{"compound": "Nb", "space_group": "Im-3m", "system": "Re on Nb's site at the 1/2⟨111⟩ edge dislocation, Burgers vector 1/2⟨111⟩, line along ⟨112⟩, glide plane (110), one defect per 8.0 Å of line", "method": "DFT-PBEsol", "bulk value of the shortest Re bond length [Å]": 2.78, "q_Löwdin(Re), bulk [e]": 0.16}